rhombohedral Os6GeAs (R-3m, No. 166); DFT (PBEsol); volume per atom: 14.5 Å^3/atom
PtPd3GeSi3 (Pm); DFT (PBEsol); average DOS within approximately ±0.2 eV of the Fermi level: 0.277 states/eV per atom